DFT results

- In₂Ni (P4/mmm): WC calculated band gap 0.0 eV
- rock-salt PbSe, at 2 GPa: HSE calculated band gap 0.6 eV [lab value: PbSe (cubic, Fm-3m) at ambient pressure: band gap 0.27 eV (300 K)]